According to r2SCAN+rVV10, C8H10FeN4O6S2 [P-1] has an elastic constant (C24) of -12.6 GPa, an elastic constant (C25) of 3.0 GPa, an elastic constant (C26) of -8.4 GPa, an elastic constant (C34) of -13.0 GPa, an elastic constant (C35) of -6.8 GPa and an elastic constant (C36) of -0.2 GPa.
At the r2SCAN level, FrPu2F8 [C2/m] shows a calculated whole band gap of the insulating spin of 5.50 eV.
According to r2SCAN, MnPd15Sb4 [P4/mmm] has a mean Bader charge (Mn) of 0.94 e, a mean Bader charge (Pd) of -0.24 e and a mean Bader charge (Sb) of 0.65 e.
At the r2SCAN level, La2RuPd3Ge4 [P-4m2] shows a mean Bader basin volume (La) of 21.3 Å³, a mean Bader basin volume (Ru) of 19.9 Å³, a mean Bader basin volume (Pd) of 20.0 Å³ and a mean Bader basin volume (Ge) of 17.3 Å³.
At the r2SCAN level, HfCuGa [P6<sub>3</sub>mc, #186] shows a permittivity at 633 nm (ε1) of -0.65 and a permittivity at 633 nm (ε2) of 20.
At the r2SCAN level, Mn<sub>4</sub>Al<sub>13</sub>Si<sub>4</sub> [F-43m, #216] shows a states at the Fermi level per eV per atom of its element (Mn 3d) of 0.60, a states at the Fermi level per eV per atom of its element (Al 3p) of 0.11 and a states at the Fermi level per eV per atom of its element (Si 3p) of 0.093.
According to r2SCAN, Sc<sub>5</sub>Rh<sub>4</sub>Ir [P4/mmm, #123] (remark: metallic, and in good metals electrons carry most of the heat) has a bulk over shear modulus of 2.36, a longitudinal sound speed of 5.43 km/s, a transverse sound speed of 2.82 km/s, a mean sound speed of 3.16 km/s, a Debye temperature of 369 K and a minimum lattice thermal conductivity of 0.95 W/(m K).
At the r2SCAN level, Tb<sub>3</sub>Si<sub>2</sub>S<sub>8</sub>I [C2/c, #15] shows a mean Bader basin volume (Tb) of 16.6 Å³, a mean Bader basin volume (Si) of 5.2 Å³, a mean Bader basin volume (S) of 26.8 Å³ and a mean Bader basin volume (I) of 42.4 Å³.
According to r2SCAN+U, CuMgP<sub>2</sub>O<sub>7</sub> [P-1, #2] has a mean Bader basin volume (Cu) of 10.3 Å³, a mean Bader basin volume (Mg) of 4.7 Å³, a mean Bader basin volume (P) of 2.7 Å³ and a mean Bader basin volume (O) of 13.9 Å³.
At the r2SCAN level, La<sub>2</sub>WC<sub>3</sub> [Cmce, #64] shows an electron mass (along c) of 0.22 m_e, an electron mass (along a) of 0.66 m_e and an electron mass (along b) of 0.68 m_e.
At the r2SCAN+U level, LiNiP<sub>4</sub>O<sub>12</sub> [Cc, #9] shows a net moment of 0.00 μB per atom.
According to r2SCAN, FeCoP [P4/nmm, #129] has a resistivity times mean free path along worst axis of 27.5 ×10⁻¹⁶ Ω m².
According to r2SCAN, Ca<sub>2</sub>Pt<sub>4</sub>Ga<sub>3</sub>Sb [P-4m2, #115] has a mean Bader basin volume (Ca) of 13.9 Å³, a mean Bader basin volume (Pt) of 25.9 Å³, a mean Bader basin volume (Ga) of 14.6 Å³ and a mean Bader basin volume (Sb) of 21.6 Å³.
According to r2SCAN, stibiopalladinite (Pd<sub>5</sub>Sb<sub>2</sub>) has a reflectance (450 nm) of 48 %, a reflectance (550 nm) of 54 %, a reflectance (633 nm) of 59 % and a reflectance (650 nm) of 60 %.
At the r2SCAN + SOC level, cubic WCdSr2O6 shows a valence spin splitting of 0.00 meV, a valence spin splitting coefficient α of 0.00 eV Å, a conduction spin splitting of 0.00 meV and a conduction spin splitting coefficient α of 0.00 eV Å.
According to r2SCAN, ScZr<sub>2</sub>TaO [P4/mmm, #123] has a field gradient Vzz (O) of -2.06 ×10²¹ V/m², a field gradient's asymmetry (O) of 0.00, a quadrupole coupling size (O) of 1.28 MHz and a highest NQR line (O) of 0.383 MHz.